First-principles data

* splitting of chemisorbed CH2CHCHCH into adsorbed CHCHCHCH and a hydrogen adatom on Al-terminated θ-CuAl2(001): r2SCAN+rVV10//rev-vdW-DF2 (remark: the same calculation in rev-vdW-DF2 missed its lab check) activation energy from the adsorbed reactant 1.37 eV
* interstitial F in a stack of monoclinic HfO2(010) between TiN(001) electrodes, 9.2 Å from the electrode's outer plane at interface 1, in the monoclinic HfO2, 9.4×10¹³ per cm²: HSE06 (remark: one site in one model; the defect moves or rebonds away from this site) q at E_F of the electrode -1 e, defect-induced gain in Bader electrons of the electrode -0.48, shortest bond length of the F atom, to Hf 2.13 Å, net atomic charge of F from Bader analysis -0.81 e
* amorphous Ga2O3, O atom (bonded to 3 Ga at 1.85 to 1.90 Å) (the higher in coupling of 2 such), defect-free, quenched sample 1: HSE06 on r2SCAN geometries (remark: such values missed their lab check; a learned potential made the glass) ¹⁷O quadrupolar coupling constant C_Q 5.54 MHz
* electron-impact ion-pair formation from gas-phase AsCl2 giving AsCl⁺ and Cl⁻: CCSD(T)//ωB97X-D3(BJ) (remark: not checked against measurements) thermochemical onset at 0 K 8.49 eV